Within r2SCAN+rVV10, the reaction MoOCl4 → MoOCl3* + Cl* (dissociative adsorption) on unpassivated W(110) surface (cell cross-section 1.13 nm² parallel to the surface) is found to have a change in the product's energy relative to the separated reactants on including ZPE of 0.02 eV.

Within r2SCAN+rVV10, the etch step (*Si)3Si• + Cl2(g) → (*Si)3SiCl + Cl(g) (the dangling bond taking Cl from Cl2) on hydrogen-terminated silicon (111) with one Si-H bond per top-layer atom (computational cell spanning 1.15 nm² in the surface plane) (remark: other bonds change too; without the halogen atom's spin-orbit coupling) is found to have a ΔZPE of reaction (isolated reactants to isolated products) of 0.01 eV.

Within r2SCAN+rVV10, the etch step *RhF3 + *F → RhF4(g) (the Rh is an adatom, and takes F from the terrace) on Rh(111) with a terrace F coverage of 4.0 nm⁻² (simulation cell with a 0.99 nm² cross-section parallel to the surface) (remark: r2SCAN+rVV10's magnetism here may be an artefact; the open-shell product is less sure) is found to have a ZPE correction to the reaction energy with products fully separated of 0.00 eV.

Within r2SCAN+rVV10, the etch step *MoF4 + *F → MoF5(g) (the Mo is an adatom, and takes F from the terrace) on Mo(110) with a terrace F coverage of 8.0 nm⁻² (simulation cell with a 1.12 nm² cross-section parallel to the surface) (remark: the open-shell product is less sure) is found to have a ZPE correction to the reaction energy with products fully separated of -0.02 eV.